Simulation summary

Task: estimate the LDA result for the tetragonal (P42/nmc) phase of Hf0.5Zr0.5O2 doped with Sc on 6.25% of cation sites, with 1.56% of the O sites vacant for charge compensation (clamped to the polar phase's (001) plane at 0% biaxial strain, in its own lowest orientation, one quasi-random Hf15Zr15Sc2O63 cell) (remark: not checked against measurements).
Answer: shortest edge of the pseudocubic cell 4.996 Å, middle edge of the pseudocubic cell 5.006 Å and longest edge of the pseudocubic cell 5.187 Å

Q: What does LDA give for ZrO2 in the tetragonal P42/nmc phase with 12.5% titanium substitution on the cation sublattice (clamped to the polar phase's (111) plane at +2% biaxial strain, in its own lowest orientation, one quasi-random Zr28Ti4O64 cell) (remark: not checked against measurements; the tetragonal cell is distorted, and is tetragonal only on average)?
A: The shortest edge of the pseudocubic cell is 5.013 Å, the middle edge of the pseudocubic cell is 5.046 Å and the longest edge of the pseudocubic cell is 5.181 Å.

Q: What does GGA-PBEsol give for tetragonal (P42/nmc) ZrO2 with Ce on 12.5% of the cation sites, with the dopants clustered on neighbouring sites (stress-free, Zr28Ce4O64 cell)?
A: The shortest edge of the pseudocubic cell is 5.111 Å, the middle edge of the pseudocubic cell is 5.111 Å and the longest edge of the pseudocubic cell is 5.211 Å.

Q: What does HSE give for tetragonal (P42/nmc) ZrO2 with Lu on 18.8% of the cation sites and compensating vacancies on 4.69% of the O sites (stress-free, one quasi-random Zr26Lu6O61 cell) (remark: not checked against measurements; the tetragonal cell is distorted, and is tetragonal only on average; nearer to cubic than to tetragonal)?
A: The shortest edge of the pseudocubic cell is 5.113 Å, the middle edge of the pseudocubic cell is 5.140 Å and the longest edge of the pseudocubic cell is 5.145 Å.

Q: What does r2SCAN+rVV10 give for monoclinic (P21/c) HfO2 with Sc on 6.25% of the cation sites, compensating vacancies on 1.56% of the O sites and uncompensated vacancies on 3.12% of the O sites (stress-free, one quasi-random Hf30Sc2O61 cell) (remark: not checked against measurements)?
A: The shortest edge of the pseudocubic cell is 5.093 Å, the middle edge of the pseudocubic cell is 5.169 Å and the longest edge of the pseudocubic cell is 5.250 Å.

Task: estimate the LDA result for P21/c HfO2 co-doped with 12.5% La and 6.25% Ge on the cation sublattice, charge-compensated by vacancies on 3.12% of O sites (stress-free, one quasi-random Hf26La4Ge2O62 cell) (remark: not checked against measurements; the monoclinic phase is strongly distorted).
Answer: shortest edge of the pseudocubic cell 5.103 Å, middle edge of the pseudocubic cell 5.148 Å and longest edge of the pseudocubic cell 5.255 Å

Q: What does GGA-PBEsol give for monoclinic P21/c Hf0.5Zr0.5O2 doped with 37.5% Ti on the cation sites (stress-free, one quasi-random Ti12Hf10Zr10O64 cell) (remark: not checked against measurements)?
A: The shortest edge of the pseudocubic cell is 4.996 Å, the middle edge of the pseudocubic cell is 5.079 Å and the longest edge of the pseudocubic cell is 5.211 Å.

Task: estimate the GGA-PBEsol result for tetragonal (P42/nmc) ZrO2 with N on 3.12% of the anion sites and H on 3.12% of the anion sites (stress-free, Zr32O60N2H2 cell) (remark: not checked against measurements).
Answer: shortest edge of the pseudocubic cell 5.065 Å, middle edge of the pseudocubic cell 5.072 Å and longest edge of the pseudocubic cell 5.158 Å

Q: What does GGA-PBEsol give for polar Pca2₁ orthorhombic ZrO2 (clamped to the polar phase's (111) plane at -3% biaxial strain, in its own lowest orientation) (remark: not checked against measurements)?
A: The shortest edge of the pseudocubic cell is 5.007 Å, the middle edge of the pseudocubic cell is 5.019 Å and the longest edge of the pseudocubic cell is 5.187 Å.

Task: estimate the LDA result for the tetragonal (P42/nmc) phase of ZrO2 doped with Ca on 6.25% of cation sites, with 3.12% of the O sites vacant for charge compensation (stress-free, one quasi-random Zr30Ca2O62 cell) (remark: not checked against measurements).
Answer: shortest edge of the pseudocubic cell 5.046 Å, middle edge of the pseudocubic cell 5.055 Å and longest edge of the pseudocubic cell 5.089 Å

Task: estimate the GGA-PBEsol result for tetragonal (P42/nmc) ZrO2 with Lu on 6.25% of the cation sites and compensating vacancies on 1.56% of the O sites (clamped to the polar phase's (001) plane at 0% biaxial strain, in its own lowest orientation, one quasi-random Zr30Lu2O63 cell) (remark: not checked against measurements).
Answer: shortest edge of the pseudocubic cell 5.061 Å, middle edge of the pseudocubic cell 5.073 Å and longest edge of the pseudocubic cell 5.261 Å

Task: estimate the HSE result for Hf0.5Zr0.5O2 in the tetragonal P42/nmc phase with 9.38% germanium substitution on the cation sublattice (stress-free, one quasi-random Zr15Hf14Ge3O64 cell) (remark: not checked against measurements; the tetragonal cell is distorted, and is tetragonal only on average).
Answer: shortest edge of the pseudocubic cell 5.049 Å, middle edge of the pseudocubic cell 5.051 Å and longest edge of the pseudocubic cell 5.233 Å

Q: What does r²SCAN give for P42/nmc ZrO2 containing 3.12 cation% La, 3.12 cation% Y and compensating vacancies on 1.56% of O sites (stress-free, one quasi-random Zr30LaYO63 cell) (remark: not checked against measurements)?
A: The shortest edge of the pseudocubic cell is 5.119 Å, the middle edge of the pseudocubic cell is 5.123 Å and the longest edge of the pseudocubic cell is 5.233 Å.

Q: What does HSE give for ZrO2:Ga,Ta (6.25 and 6.25 cat%, respectively) in the monoclinic P21/c phase (stress-free, one quasi-random Zr28Ga2Ta2O64 cell) (remark: not checked against measurements)?
A: The shortest edge of the pseudocubic cell is 5.124 Å, the middle edge of the pseudocubic cell is 5.152 Å and the longest edge of the pseudocubic cell is 5.327 Å.

Q: What does LDA give for monoclinic (P21/c) Hf0.5Zr0.5O2 with Gd on 3.12% of cation sites and F on 1.56% of anion sites (stress-free, one quasi-random Zr16Hf15GdO63F cell) (remark: not checked against measurements)?
A: The shortest edge of the pseudocubic cell is 5.083 Å, the middle edge of the pseudocubic cell is 5.170 Å and the longest edge of the pseudocubic cell is 5.239 Å.

Task: estimate the r²SCAN result for antipolar orthorhombic (Pbca) HfO2 (clamped to the polar phase's (001) plane at -1% biaxial strain, in its own lowest orientation) (remark: not checked against measurements).
Answer: shortest edge of the pseudocubic cell 4.980 Å, middle edge of the pseudocubic cell 5.083 Å and longest edge of the pseudocubic cell 5.194 Å